## InAl2P2Sb (I-4m2)
DFT (PBEsol) results
K_0: 67 GPa

## tetragonal GaLaPtZn2 (I4mm)
PET-MAD-S 1.6 (machine-learned potential) results
K_0: 92 GPa

## hexagonal AlN2SiZr4 (P-6m2)
DFT (PBEsol) results
K_0: 162 GPa

## trigonal Br3H2ISc2 (P3m1)
rVV10 results
K_0: 34 GPa

## Cd2Hg4SeS5 (Cm)
MACE-MPA-0+D3(BJ) (machine-learned potential) results
K_0: 53 GPa

## K2VMnF6 (Fm-3m)
SevenNet-0 (machine-learned potential) results
K_0: 56 GPa

## cubic CsRbS (F-43m)
PET-MAD-S 1.6 (machine-learned potential) results
K_0: 16 GPa

## SnGe2SiS8 (P-4)
PET-OMat-S (machine-learned potential) results
K_0: 17 GPa

## In2Ga2AsSb3 (Pmm2)
PET-OMat-S (machine-learned potential) results
K_0: 42 GPa

## Cd2HgZnTe4 (Pmm2)
DFT (PBEsol) results
K_0: 43 GPa

## TaIrSn (F-43m)
PET-OMat-S (machine-learned potential) results
K_0: 188 GPa

## RuCu3Al4 (Cmmm)
DFT (PBEsol) results
K_0: 153 GPa